{"formula": "gaseous SiMe3(OiPr)", "case": "name: isopropoxytrimethylsilane", "xc": "G0W0@ωB97X-D3(BJ)//ωB97X-D3(BJ)", "remark": "not checked against measurements", "BE of occupied level 14 (levels counted from the highest, degeneracies grouped) [eV]": 22.2, "BE of occupied level 15 (levels counted from the highest, degeneracies grouped) [eV]": 22.9, "BE of occupied level 16 (levels counted from the highest, degeneracies grouped) [eV]": 24.6, "BE of occupied level 17 (levels counted from the highest, degeneracies grouped) [eV]": 30.6}
{"formula": "gaseous InCl2(NHtBu)", "case": "name: (tert-butylamido)dichloroindium", "xc": "G0W0@ωB97X-D3(BJ)//ωB97X-D3(BJ)", "remark": "not checked against measurements", "BE of occupied level 14 (levels counted from the highest, degeneracies grouped) [eV]": 18.7, "BE of occupied level 15 (levels counted from the highest, degeneracies grouped) [eV]": 22.7, "BE of occupied level 16 (levels counted from the highest, degeneracies grouped) [eV]": 23.9, "BE of occupied level 17 (levels counted from the highest, degeneracies grouped) [eV]": 24.4, "BE of occupied level 18 (levels counted from the highest, degeneracies grouped) [eV]": 25.6, "BE of occupied level 19 (levels counted from the highest, degeneracies grouped) [eV]": 25.6}
{"formula": "gaseous Sn(OH)(OiPr)", "case": "name: hydroxo(isopropoxo)tin", "xc": "G0W0@ωB97X-D3(BJ)//ωB97X-D3(BJ)", "remark": "not checked against measurements", "BE of occupied level 14 (levels counted from the highest, degeneracies grouped) [eV]": 19.2, "BE of occupied level 15 (levels counted from the highest, degeneracies grouped) [eV]": 22.5, "BE of occupied level 16 (levels counted from the highest, degeneracies grouped) [eV]": 24.4, "BE of occupied level 17 (levels counted from the highest, degeneracies grouped) [eV]": 29.8}
{"formula": "gaseous GaCl2(NHtBu)", "case": "name: (tert-butylamido)dichlorogallium", "xc": "G0W0@ωB97X-D3(BJ)//ωB97X-D3(BJ)", "remark": "not checked against measurements", "BE of occupied level 14 (levels counted from the highest, degeneracies grouped) [eV]": 16.2, "BE of occupied level 15 (levels counted from the highest, degeneracies grouped) [eV]": 16.6, "BE of occupied level 16 (levels counted from the highest, degeneracies grouped) [eV]": 18.8, "BE of occupied level 17 (levels counted from the highest, degeneracies grouped) [eV]": 22.7, "BE of occupied level 18 (levels counted from the highest, degeneracies grouped) [eV]": 24.2, "BE of occupied level 19 (levels counted from the highest, degeneracies grouped) [eV]": 24.5}
{"formula": "gaseous Mg(EtCp)(OH)", "case": "name: (ethylcyclopentadienyl)(hydroxo)magnesium", "xc": "G0W0@ωB97X-D3(BJ)//ωB97X-D3(BJ)", "remark": "not checked against measurements", "BE of occupied level 14 (levels counted from the highest, degeneracies grouped) [eV]": 18.1, "BE of occupied level 15 (levels counted from the highest, degeneracies grouped) [eV]": 20.5, "BE of occupied level 16 (levels counted from the highest, degeneracies grouped) [eV]": 22.4, "BE of occupied level 17 (levels counted from the highest, degeneracies grouped) [eV]": 24.7, "BE of occupied level 18 (levels counted from the highest, degeneracies grouped) [eV]": 27.0, "BE of occupied level 19 (levels counted from the highest, degeneracies grouped) [eV]": 28.7}